Compound; Symmetry; Case; Theory; Remark; Result; experiment
α-quartz germanium(IV) oxide; P3121; oxygen-site selenium, doped with 2.08% selenium; HISS; doubtful: the cell isn't fully relaxed; "computed maximum gap around the Fermi energy 4.481 eV; computed electronic gap between occupied and empty levels 4.481 eV"; undoped GeO2 (hexagonal, quartz type, P3121): band gap = 6.6 eV
Hf2PtSe3Te3; -; sheet; DFT-r2SCAN; -; E_vac − E_VBM 5.11 eV; -
LaBaSb; I4/mmm; neutral interstitial nitrogen, 30-atom supercell; DFT-r2SCAN; -; maximum host-atom displacement 0.137 Å; -
GaZr3Hf3Sb2; P-62m; -; DFT-r2SCAN; -; heat of formation -0.70 eV per atom; -
Y2NBr3; C2/m; -; DFT-r2SCAN; -; electron effective mass m* 1.36 mₑ; -
Mo3WS2Te6; Pmm2; -; DFT-HSE06; -; "computed maximum gap around the Fermi energy 0.938 eV; computed electronic gap between occupied and empty levels 0.938 eV"; -
CuCaF6; R-3; neutral calcium vacancy, 32-atom supercell; DFT-r2SCAN; -; "average DOS within approximately ±0.4 eV of the Fermi level 0.309 states/eV per atom; electron spin polarization in an energy window around EF 68.24 %; net magnetic moment of the simulation cell (spin only) 2 μB; largest local spin magnetic moment μ_spin 0.726 μB"; -
KBH4; P42/nmc; (100) surface, 4.6 Å film; SG4; -; specific surface energy 0.17 J m-2; -